Calculated properties

formula & space group & method & remark & result \\
\hline
WMoGe2 & P-6m2 & PET-OMAD-S (machine-learned potential) & - & C44 188.6 GPa; Voigt-Reuss-Hill Poisson ratio ν$_{VRH}$ 0.277; polycrystalline longitudinal sound velocity 5.422 km s⁻¹; v$_t$ (polycrystal) 3.012 km s⁻¹; θ$_D$ from elastic constants 400.2 K \\
MnFeNi6 & P4/mmm & MEAM (force field) & - & C44 101.0 GPa; Voigt-Reuss-Hill Poisson ratio ν$_{VRH}$ 0.302 \\
Sr$_2$Cs$_2$PAs & P4mm & SevenNet-l3i5+D3(BJ) (machine-learned potential) & - & C44 1.20 GPa; Voigt-Reuss-Hill Poisson ratio ν$_{VRH}$ 0.367 \\
Co$_6$BSn$_2$ & Fm$\bar{3}$m & PBEsol & - & C44 120.7 GPa; maximum local spin moment 0.097 Bohr magnetons; Voigt-Reuss-Hill Poisson ratio ν$_{VRH}$ 0.273; polycrystalline longitudinal sound velocity 6.020 km s⁻¹; v$_t$ (polycrystal) 3.365 km s⁻¹; θ$_D$ from elastic constants 494.7 K \\
SrZnO2 & P3121 & rigid-ion Morse (force field) & - & C44 26.30 GPa; maximum zone-centre vibrational frequency of the computational cell 718.2 cm^-1; Voigt-Reuss-Hill Poisson ratio ν$_{VRH}$ 0.364; polycrystalline longitudinal sound velocity 4.933 km s⁻¹; v$_t$ (polycrystal) 2.278 km s⁻¹; θ$_D$ from elastic constants 306.7 K \\
Cu$_3$MnSr$_2$As$_4$ & P$\bar{4}$m2 & SevenNet-0 (machine-learned potential) & not the ground state & C44 23.04 GPa; Voigt-Reuss-Hill Poisson ratio ν$_{VRH}$ 0.369 \\
Ga$_2$Ir$_2$ScMg & P$\bar{3}$m1 & PET-OMat-S (machine-learned potential) & - & C44 56.44 GPa; Voigt-Reuss-Hill Poisson ratio ν$_{VRH}$ 0.308; polycrystalline longitudinal sound velocity 4.296 km s⁻¹; v$_t$ (polycrystal) 2.263 km s⁻¹; θ$_D$ from elastic constants 298.9 K \\
VScLaAsO$_8$ & I$\bar{4}$m2 & PET-MAD-S 1.6 (machine-learned potential) & - & C44 49.56 GPa; maximum zone-centre vibrational frequency of the computational cell 897.0 cm^-1; ΔH$_{mix}$ relative to Sc$_2$VAsO$_8$ (I$\bar{4}$m2) and La$_2$VAsO$_8$ (I$\bar{4}$m2) 43.97 meV/atom; Voigt-Reuss-Hill Poisson ratio ν$_{VRH}$ 0.330; polycrystalline longitudinal sound velocity 6.451 km s⁻¹; v$_t$ (polycrystal) 3.250 km s⁻¹ \\
AlAgRuTi & I$\bar{4}$m2 & PBEsol & - & C44 68.73 GPa \\
Ti$_3$Zr$_5$Ni$_8$ & I4/mmm & SevenNet-l3i5 (machine-learned potential) & - & C44 17.90 GPa; maximum zone-centre vibrational frequency of the computational cell 227.6 cm^-1; ΔH$_{mix}$ relative to NiTi (I4/mmm) and NiZr (I4/mmm) 34.48 meV/atom; Voigt-Reuss-Hill Poisson ratio ν$_{VRH}$ 0.431; polycrystalline longitudinal sound velocity 4.711 km s⁻¹; v$_t$ (polycrystal) 1.640 km s⁻¹ \\
CoRu$_7$ & P$\bar{6}$m2 & MACE-MPA-0 (machine-learned potential) & - & C44 163.1 GPa; Voigt-Reuss-Hill Poisson ratio ν$_{VRH}$ 0.251; polycrystalline longitudinal sound velocity 7.018 km s⁻¹; v$_t$ (polycrystal) 4.047 km s⁻¹; θ$_D$ from elastic constants 561.0 K \\
Ti2VC3 & I4/mmm & PET-OMat-S (machine-learned potential) & - & C44 166.8 GPa; Voigt-Reuss-Hill Poisson ratio ν$_{VRH}$ 0.215 \\
V2NbTa2C5 & I4/mmm & PET-OMat-S (machine-learned potential) & - & C44 143.5 GPa; Voigt-Reuss-Hill Poisson ratio ν$_{VRH}$ 0.250; polycrystalline longitudinal sound velocity 7.374 km s⁻¹; v$_t$ (polycrystal) 4.256 km s⁻¹; θ$_D$ from elastic constants 641.7 K \\
InNbZr$_2$ & P4/mmm & PET-OMAD-S (machine-learned potential) & - & C44 45.35 GPa; Voigt-Reuss-Hill Poisson ratio ν$_{VRH}$ 0.377; polycrystalline longitudinal sound velocity 4.204 km s⁻¹; v$_t$ (polycrystal) 1.868 km s⁻¹; θ$_D$ from elastic constants 228.8 K \\
Sn$_2$SiGeO$_8$ & I$\bar{4}$m2 & HSE06 & - & C44 73.80 GPa; Voigt-Reuss-Hill Poisson ratio ν$_{VRH}$ 0.324; polycrystalline longitudinal sound velocity 7.550 km s⁻¹; v$_t$ (polycrystal) 3.851 km s⁻¹; θ$_D$ from elastic constants 578.6 K \\
CoFe$_5$Mn$_2$ & R3m & MEAM (force field) & - & C44 36.50 GPa; Voigt-Reuss-Hill Poisson ratio ν$_{VRH}$ 0.374; polycrystalline longitudinal sound velocity 5.407 km s⁻¹; v$_t$ (polycrystal) 2.424 km s⁻¹; θ$_D$ from elastic constants 357.4 K \\
AgAuZr$_2$ & I4/mmm & EAM (force field) & - & C44 45.30 GPa; Voigt-Reuss-Hill Poisson ratio ν$_{VRH}$ 0.402; polycrystalline longitudinal sound velocity 4.041 km s⁻¹; v$_t$ (polycrystal) 1.635 km s⁻¹; θ$_D$ from elastic constants 200.7 K \\
HfPdNiAl & P-3m1 & MACE-MPA-0 (machine-learned potential) & - & C44 49.75 GPa; Voigt-Reuss-Hill Poisson ratio ν$_{VRH}$ 0.333; polycrystalline longitudinal sound velocity 4.916 km s⁻¹; v$_t$ (polycrystal) 2.460 km s⁻¹; θ$_D$ from elastic constants 327.6 K \\
H$_4$NI phase III & - & HSE06+D3 & - & C44 5.98 GPa; Voigt-Reuss-Hill Poisson ratio ν$_{VRH}$ 0.246 \\
MgPt4Ni4 & I4/mmm & r²SCAN & doubtful & C44 126.8 GPa; maximum zone-centre vibrational frequency of the computational cell 359.8 cm^-1; Voigt-Reuss-Hill Poisson ratio ν$_{VRH}$ 0.306; polycrystalline longitudinal sound velocity 4.639 km s⁻¹; v$_t$ (polycrystal) 2.451 km s⁻¹; θ$_D$ from elastic constants 343.9 K \\
RbCsHCl & R3m & SevenNet-l3i5 (machine-learned potential) & - & C44 7.56 GPa; Voigt-Reuss-Hill Poisson ratio ν$_{VRH}$ 0.028; polycrystalline longitudinal sound velocity 2.112 km s⁻¹; v$_t$ (polycrystal) 1.472 km s⁻¹; θ$_D$ from elastic constants 143.7 K \\
Mn$_2$LaGeSi & I4mm & r²SCAN & doubtful & C44 74.39 GPa; Voigt-Reuss-Hill Poisson ratio ν$_{VRH}$ 0.165; polycrystalline longitudinal sound velocity 5.025 km s⁻¹; v$_t$ (polycrystal) 3.183 km s⁻¹; θ$_D$ from elastic constants 387.5 K \\
AlNi$_2$Hf$_2$As & I$\bar{4}$2d & PET-OMat-S (machine-learned potential) & - & C44 78.53 GPa; maximum zone-centre vibrational frequency of the computational cell 326.6 cm^-1; Voigt-Reuss-Hill Poisson ratio ν$_{VRH}$ 0.253; polycrystalline longitudinal sound velocity 5.149 km s⁻¹; v$_t$ (polycrystal) 2.961 km s⁻¹; θ$_D$ from elastic constants 381.5 K \\
Bi$_5$AuCa$_8$ & I$\bar{4}$ & MACE-MPA-0+D3(BJ) (machine-learned potential) & - & C44 9.51 GPa; Voigt-Reuss-Hill Poisson ratio ν$_{VRH}$ 0.325 \\
Pt$_4$Fe & I4/m & SevenNet-l3i5 (machine-learned potential) & - & C44 72.79 GPa; Voigt-Reuss-Hill Poisson ratio ν$_{VRH}$ 0.419; polycrystalline longitudinal sound velocity 3.918 km s⁻¹; v$_t$ (polycrystal) 1.464 km s⁻¹; θ$_D$ from elastic constants 201.5 K \\
InGaAl3Sb5 & R3m & MACE-MPA-0 (machine-learned potential) & - & C44 19.90 GPa; Voigt-Reuss-Hill Poisson ratio ν$_{VRH}$ 0.294; empirically estimated Vickers hardness 3.469 GPa; polycrystalline longitudinal sound velocity 4.103 km s⁻¹; v$_t$ (polycrystal) 2.216 km s⁻¹; θ$_D$ from elastic constants 234.3 K \\
MoTa$_2$N$_3$ & P$\bar{6}$m2 & PET-OMat-S (machine-learned potential) & - & C44 169.0 GPa; Voigt-Reuss-Hill Poisson ratio ν$_{VRH}$ 0.264; polycrystalline longitudinal sound velocity 6.855 km s⁻¹; v$_t$ (polycrystal) 3.880 km s⁻¹; θ$_D$ from elastic constants 583.1 K \\
AlMn$_2$Mo & P4/mmm & PET-OMat-S (machine-learned potential) & - & C44 84.67 GPa; Voigt-Reuss-Hill Poisson ratio ν$_{VRH}$ 0.298; polycrystalline longitudinal sound velocity 6.627 km s⁻¹; v$_t$ (polycrystal) 3.556 km s⁻¹; θ$_D$ from elastic constants 504.9 K \\
ScY$_2$Mg & P4/mmm & PET-MAD-S 1.6 (machine-learned potential) & - & C44 38.90 GPa; Voigt-Reuss-Hill Poisson ratio ν$_{VRH}$ 0.335; polycrystalline longitudinal sound velocity 4.037 km s⁻¹; v$_t$ (polycrystal) 2.013 km s⁻¹; θ$_D$ from elastic constants 219.8 K \\
NiPd$_2$Pt$_2$Fe$_5$ & P4mm & EAM (force field) & - & C44 92.23 GPa; Voigt-Reuss-Hill Poisson ratio ν$_{VRH}$ 0.371; polycrystalline longitudinal sound velocity 4.490 km s⁻¹; v$_t$ (polycrystal) 2.034 km s⁻¹; θ$_D$ from elastic constants 292.8 K \\
W$_2$InScO$_8$ & P$\bar{3}$m1 & PET-OMat-S (machine-learned potential) & - & C44 11.10 GPa; Voigt-Reuss-Hill Poisson ratio ν$_{VRH}$ 0.283 \\
Cu$_5$Pt$_4$ & I4/mmm & PET-OMat-S (machine-learned potential) & - & C44 85.74 GPa; Voigt-Reuss-Hill Poisson ratio ν$_{VRH}$ 0.354; polycrystalline longitudinal sound velocity 4.224 km s⁻¹; v$_t$ (polycrystal) 2.010 km s⁻¹; θ$_D$ from elastic constants 282.0 K \\